Computed values

Compound, Space group, System, Functional, Remark, Result
Σ31 (7-32)[11-2] symmetric tilt grain boundary in bcc Mo, -, -, PBEsol + Landauer transport, the same calculation in r2SCAN missed its lab check, specific resistance (resistance × area) 0.913 fΩ m²; R̄ 53.4 %; area-normalized Landauer conductance 0.5852 ×10¹⁵ S/m²
"a-InGaZnO4 (low density, 5.53 g/cc)", -, "O atom (bonded to 1 Ga and 3 Zn; 2.91 Å from the defect) at interstitial H (charge +1; as a hydroxyl; nearest metals Ga at 2.4 Å, Ga at 2.6 Å, Zn at 2.6 Å, Zn at 2.9 Å and Ga at 3.0 Å)", r2SCAN, such values missed their lab check; a learned potential made the glass, ¹⁷O C_Q -3.77 MHz; asymmetry η_Q of the quadrupole coupling tensor 0.57
orthorhombic AlZr, Cmcm, "hop of a host Zr atom into an adjacent Zr vacancy, d = 3.37 Å, Δ(x, y, z) = (1, 0, 0) in fractional coordinates", RPBE + a wind-force scattering model, the same calculation in r2SCAN missed its lab check; the calculated sign isn't robust; its sign is often wrong in transition metals, wind effective charge–resistivity product K for current along the hop direction (negative if the atom is pushed with the electrons) -2 μΩ-cm
"I-covered Cu(100) at a coverage of 1.0 I atoms/nm², starting from the clean surface", -, "reaction I(g) → I(surface), in-plane supercell area: 1.01 nm2", rev-vdW-DF2//r2SCAN+rVV10, r2SCAN+rVV10 missed its lab check, ΔE_r averaged over coverage from 0 to this value -3.00 eV
cubic Ag, Fm-3m, "unsupported (100) film with a thickness of 0.62 nm, made, number of atomic layers N = 3", RPBE on rescaled r2SCAN geometries, this method missed its lab check on elements' work functions, work function 4.06 eV
borophosphosilicate glass (BPSG) with 3 B and 2 P atoms per 14 Si atoms (Si28B6P4O75 cell), -, "one NO molecule, at one cell's bottleneck, in a ring of 5 Si, 1 B, 1 P and 7 O atoms, centred 2.21 Å from the nearest atom of the undisturbed glass, closest contact N to B 2.52 Å, at the transition state", r2SCAN+rVV10, the glass is a bond-switching model; the search can miss sites where the gas takes an electron or reacts, "guest harm. vib. freq. (highest, glass fixed) 1980 cm⁻¹; harmonic vibrational frequency of the guest's 2nd highest mode with the glass atoms frozen 260 cm⁻¹; 3rd highest harmonic frequency from the guest-only partial Hessian 230 cm⁻¹; harmonic wavenumber ν̃ of the 4th highest guest mode in a rigid glass matrix 170 cm⁻¹; harmonic wavenumber ν̃ of the 5th highest guest mode in a rigid glass matrix 100 cm⁻¹"
GaN, -, "N vacancy paired with a Si substitutional on Ga (V_N–Si_Ga), net spin moment: 1 μB for charge +3, 0 μB for charge +2, metastable defect configuration for charge +3", HISS + one-dimensional multiphonon theory with HSE06 coupling, "one charge is never the lowest (negative U); the pair isn't bound at some charges; the repulsion is overstated; depends on where the coupling is taken; such values missed their lab check badly, and real capture can be far faster", σ_p(T = 300 K) for direct multiphonon capture of a hole at a defect of charge +2 1.8e-21 cm²
amorphous In-Ga-Zn-O (In:Ga:Zn = 2:1:2), -, "O atom (bonded to 1 In and 3 Zn; 3.25 Å from the defect) at interstitial H (charge -1; as a hydroxyl; nearest metals Ga at 2.4 Å, Zn at 2.4 Å, Zn at 2.6 Å, Zn at 2.7 Å and Zn at 2.9 Å)", r2SCAN, "such values missed their lab check; a learned potential made the glass; metals trap two of the electrons, and in HSE06 such forms are almost never as stable as charge +1; includes a lasting rearrangement of the glass", ¹⁷O C_Q 4.11 MHz; asymmetry η_Q of the quadrupole coupling tensor 0.57
a-HfO2 (6.7 OH/nm²), -, "reaction iPrOH → OiPr* + H* (by O-H scission; iPrOH = isopropanol), 1.19 nm² periodic slab model", ωB97M-V//r2SCAN+rVV10, not checked against measurements; one patch of a glass that a learned potential made, reaction energy from the separated reactants to the adsorbed products -1.10 eV
α-quartz SiO2, P3_221, "interstitial F atom paired with an As substitutional on Si (F_i–As_Si), charge -1, spin 1/2, about C1 symmetry, nucleus: F with 1 As at 1.84 Å, part of the defect, 1.84 Å from the atom with the most spin", HSE06, this charge is never the stable one; in a test radical the isotropic part was over 25% off the all-electron value, ¹⁹F isotropic hyperfine interaction A_iso 294 MHz; anisotropic ¹⁹F hyperfine constant b (A∥ = a + 2b) 163 MHz
"N-transfer step from adsorbed CCN to the Rh(211) surface, CCN* → C2* + N*", -, -, optB88-vdW//rev-vdW-DF2, not checked against measurements, "reaction energy relative to isolated adsorbed species, without coadsorbate interactions -0.51 eV"
Ru(CO)2(a) → Ru(CO)(a) + CO(a) on the ruthenium (10-15) surface, -, -, rev-vdW-DF2, -, "stretched Ru-C bond length in the TS geometry (bond breaking) 2.24 angstrom; absolute value of the transition-state imaginary frequency, frozen slab 35 cm⁻¹; total net Bader charge of the adsorbed species in the TS geometry -0.59 e; ZPE(TS) − ZPE(reactant state) 0.01 eV"